Computed values

Compound; Symmetry; Functional; Remark; Energy of mixing from Mg2SiSe4 and Mg2SiTe4 in the I-42m structure [meV/atom]
Mg2SiTe3Se; Cm; DFT-HSE06; doubtful: it includes the strain energy of another functional's geometry; 7.504